Calculated properties

Crystal & Symmetry & System & Functional & Remark & Result \\
\hline
ThRh2Si2 & I4/mmm & (100) surface, 8.1 Å film & r²SCAN & - & WF 4.08 eV \\
AsIn4N3 & No. 215 & - & SevenNet-l3i5 (machine-learned potential) & - & atomic volume 18.7 A^3/atom \\
(001) nickel antimony sulfide surface & No. 198 & 11.7 Å thin film & PBEsol & - & WF 4.70 eV \\
ordered InSe0.75S0.25 & No. 156 & Si-on-In substitution (SiIn) (site 3 of 4), 1/16 substitution & MACE-MPA-0 (machine-learned potential) & doubtful: it includes the strain energy of another functional's geometry & substitution energy 0.90 eV \\
GeSi9C2 & P3m1 & As substituting for Si (site 2 of 9), 11.1% As & r²SCAN & - & density of states within about 0.4 eV of the Fermi energy 0.200 states/eV per atom \\
arsenic triselenide & No. 14 & 2D form, layer count 3 & LDA & - & reciprocal of the direction-averaged inverse hole effective mass 0.348 m₀ \\
ordered Sn0.5Ge2.5N4 & No. 82 & - & PBEsol & - & crystal density 5.930 g/cm³; average nearest-neighbor distance 1.857 Å; unit cell dimension a 6.906 Å; lattice parameter c 6.974 Å; average distance between Sn and its 4 nearest neighbours 2.004 Å; average distance between Ge and its 4 nearest neighbours 1.860 Å \\
(11-20) AlCu surface & No. 166 & 8.3 Å thin film & r²SCAN & - & density of states within about 0.2 eV of the Fermi energy 0.416 states/eV per atom \\